Simulation summary

Within r2SCAN, an O atom (bonded to 4 Zn; to 1 In and 3 Zn without the defect; 2.72 Å from the defect) at interstitial H (charge -1; as a hydroxyl; nearest metals Zn at 2.5 Å, Zn at 2.6 Å, Zn at 2.7 Å, Zn at 2.8 Å and Zn at 2.9 Å) in a-In-Zn-O (cation ratio In:Zn = 1:2) (remark: not checked against measurements; a learned potential made the glass; it may ionize in a larger cell; metals trap two of the electrons, and in HSE06 such forms are almost never as stable as charge +1; includes a lasting rearrangement of the glass; without the cell's charged background, about 0.2 eV higher per unit of positive charge; with the core hole its sign may differ) is found to have an O 1s binding energy shift without final-state effects, relative to the O average in the defect-free film of 0.00 eV and an O 1s BE shift (initial state only, same atom, defective minus pristine) of -0.41 eV.
Within r2SCAN, a Ga atom (bonded to 4 O; 2.82 Å from the defect) at an O vacancy (charge 0; the missing O was bonded to 3 Ga and 1 Zn; nearest metals Ga at 1.4 Å, Ga at 1.8 Å, Zn at 2.6 Å, Ga at 2.8 Å and Ga at 3.5 Å) in a-Ga-Zn-O (cation ratio Ga:Zn = 5:1) (remark: not checked against measurements; a learned potential made the glass; includes a lasting rearrangement of the glass; with the core hole its sign may differ) is found to have a Ga 1s binding energy shift without final-state effects, relative to the Ga average in the defect-free film of -0.21 eV and a Ga 1s BE shift (initial state only, same atom, defective minus pristine) of -0.28 eV.
An O atom (bonded to 1 In and 3 Ga; to 3 Ga without the defect; 3.57 Å from the defect) at an O vacancy (charge 0; the missing O was bonded to 1 In, 1 Ga and 1 Zn; nearest metals Zn at 2.1 Å, In at 2.3 Å, Ga at 2.5 Å, Ga at 2.6 Å and Zn at 3.2 Å) in amorphous InGaZnO_x (In/Ga/Zn molar ratio 3/2/1) was studied in HSE06 on r2SCAN geometries (remark: such values missed their lab check; a learned potential made the glass), where its ¹⁷O quadrupolar coupling constant C_Q equals 4.23 MHz.
Within HSE06 ΔSCF, a Ga atom (bonded to 3 N at 1.87 to 1.88 Å; 0.0 Å from the defect's centre; 1.2 Å into the GaN from the interface at the Ga face (0001) of GaN) at a Ga dangling bond (backed by three N) (charge +1; 1.2 Å into the GaN from the interface at the Ga face (0001) of GaN) in a stack of HfO2 on GaN(0001) (remark: atoms' shifts narrowly missed their lab check; one small model of the interface) is found to have a Ga 2p BE shift (reference: mean line position inside defect-free GaN) of 1.38 eV.
A lattice Al atom given an initial recoil energy in cubic aluminum arsenide (AlAs) (space group F-43m) (4-fold coordinated by As, 144 atoms in the cell, 0 K, knock-on direction ≈3° from [111] and 3° from an outward bond vector, As atom 2.5 Å ahead and 0.1 Å off that line, one run with recoil energy 24.8 eV) was studied in r2SCAN molecular dynamics, where its PKA displacement at t = 37.09 fs equals 0.58 Å, its PKA displacement at t = 54.31 fs equals 1.54 Å, its PKA displacement at t = 81.99 fs equals 2.92 Å, its PKA displacement at t = 122.46 fs equals 3.73 Å, its PKA displacement at t = 180.34 fs equals 4.62 Å and its PKA displacement at t = 272.87 fs equals 4.62 Å.
the reaction Ni(CH2CHCH2)(Cp)* → Ni(cyclo[CCHCHCHCH])(CH2CHCH2)* + H* on Ni/Si-terminated NiSi(111) precovered with 7.8 Ni per nm² (periodic surface cell of 1.16 square nanometres) was studied in harmonic transition-state theory on optB88-vdW//rev-vdW-DF2 (remark: the same calculation in rev-vdW-DF2 missed its lab check on clean surfaces' barriers; an adsorbed state may be short-lived; may be too fast, as any rise to the separated fragments isn't counted), where its 200 °C forward rate constant, log10(k/s⁻¹) equals 5.3, its 300 °C forward rate constant, log10(k/s⁻¹) equals 6.6 and its 400 °C forward rate constant, log10(k/s⁻¹) equals 7.6.
Within r2SCAN, an O atom (bonded to 4 In at 2.20 to 2.25 Å) in amorphous-phase In2O3 (no defects, quench #7) (remark: such values missed their lab check; a learned potential made the glass; the sign means little, as η is near 1) is found to have a ¹⁷O quadrupolar coupling constant C_Q of -1.46 MHz and an asymmetry ηQ of the quadrupole coupling tensor of 0.99.
Within r2SCAN+rVV10//rev-vdW-DF2, the surface reaction NH3(ads) → NH2(ads) + H(ads) on Al/Ni-terminated NiAl(110) initially covered with NH at 6.4 per nm² (periodic surface cell of 0.94 square nanometres) (remark: not checked against measurements; the surface itself rearranges) is found to have a reaction energy with each species adsorbed separately of -0.54 eV.
Within r2SCAN+rVV10, the reaction Si-O + CH3OH → Si-OCH3 + H-O of one molecule with one Si-O bond in Si32C16O48H32 model of organosilicate glass (SiCOH) in which one bridge in four is CH2 (for one 1.64 Å Si–O bond selected for low transition-state energy, attacked Si coordinated by 3 O and 1 C, leaving O by 2 Si, Si–O–Si angle 131°) (remark: this method missed its lab check on reaction energies; the glass is a bond-switching model) is found to have an energy of reaction from the separated gas molecule and glass, negative when energetically favored of 0.25 eV.
Within HSE06 ΔSCF on r2SCAN+rVV10 geometries, an N atom (in C8H25N4Sn; bonded to H, 2 C and Sn) of reacted Sn(NMe2)4 (turned into C8H25N4Sn (with H from the slab, on Hf and O)) on hydroxyl-covered m-HfO2(-111) with terminal OH at 2.3/nm², bridging OH at 2.3/nm² and H2O at 2.3/nm² (coverage 0.76 × 10¹⁴ cm⁻²) (remark: its lab check passed, but had no case like this; other products may be lower) is found to have a N 1s BE (vs. E_vac of the adsorbate-free surface, one-point calibration to experiment) of 404.93 eV.
RuH(PF3)3(ads) → Ru(PF3)3(ads) + H(ads) on RuAl(110) with mixed Al/Ru termination was studied in r2SCAN+rVV10//rev-vdW-DF2 (remark: the same calculation in rev-vdW-DF2 missed its lab check; the saddle has no imaginary mode on a rigid slab; the slab's lower magnetic state isn't used; the top lies below the separated reactants or products), where its forward barrier Ea,fwd, referenced to the adsorbed reactant equals -0.01 eV.
Within r2SCAN+rVV10, a single Zn adatom at a triangular-microfacet step edge (B step) on the (111) face of Ag is found to have an energy at the lower step edge relative to the terrace of -0.495 eV.